{"compound": "RuAl2", "space_group": "Fddd", "system": "Be substituting for Ru, 1 in 8", "method": "hybrid DFT (HSE06)", "calculated E_gap (HOMO-LUMO) [eV]": 0.000}
{"compound": "(112̄0)-oriented Nb₂WCN₂ surface", "space_group": "P6̄m2", "system": "7.3-Å-thick slab", "method": "DFT (r2SCAN)", "density of states within about 0.2 eV of the Fermi energy [states/eV per atom]": 0.512}
{"compound": "(112̄0)-oriented ScCu₄P₂ surface", "space_group": "R3̄m", "system": "3.9-Å-thick slab", "method": "hybrid DFT (HSE06)", "density of states within about 0.2 eV of the Fermi energy [states/eV per atom]": 0.425}
{"compound": "PdAg₂", "space_group": "I4/mmm", "method": "PBEsol+SOC", "calculated bandgap energy [eV]": 0.0}
{"compound": "ordered In₀.₅Ga₀.₅Se", "space_group": "Imm2", "system": "isolated sheet, 2L", "method": "DFT (LDA)", "conduction band minimum below the vacuum level [eV]": 4.5}
{"compound": "Ru₃AuAl₄", "space_group": "Pmmm", "method": "DFT-PBEsol", "density of states within about 0.4 eV of the Fermi energy [states/eV per atom]": 0.291}
{"compound": "ordered In₀.₁Ga₀.₁Al₀.₈As₀.₄Sb₀.₆", "space_group": "Pm", "method": "PET-MAD-S 1.6 (machine-learned potential)", "arithmetic mean of the Voigt and Reuss shear moduli [GPa]": 30.14, "VRH Young's modulus [GPa]": 76.49, "ω_max(Γ) of the simulation cell [1/cm]": 359.0, "Voigt-Reuss-Hill Poisson ratio ν_VRH": 0.269, "Vickers hardness (empirical model) [GPa]": 4.552, "longitudinal acoustic velocity (polycrystalline average) [km s⁻¹]": 4.674}
{"compound": "Ta₄Nb₂Al₇", "space_group": "R3m", "method": "DFT-PBEsol", "volume per atom [A^3/atom]": 16}
{"compound": "RuNi₂Cu", "space_group": "P4/mmm", "method": "MACE-MPA-0 (machine-learned potential)", "remark": "without LO-TO splitting", "highest-frequency Γ mode without LO–TO splitting [1/cm]": 213}
{"compound": "ordered Cd₁.₅Zn₀.₅SnO₄", "space_group": "Pm", "method": "optB88-vdW", "calculated largest gap near EF [eV]": 0.697, "calculated E_gap (HOMO-LUMO) [eV]": 0.697}
{"compound": "ordered PbS₀.₅Se₀.₅", "space_group": "Pm", "system": "P-for-S substitution (site 1 of 3), on 1 of 12 sublattice sites", "method": "DFT-PBEsol", "remark": "doubtful", "substitution energy [eV]": 1.4}
{"compound": "LaPtSn", "space_group": "P31m", "method": "LAK", "density of states within about 0.4 eV of the Fermi energy [states/eV per atom]": 0.337}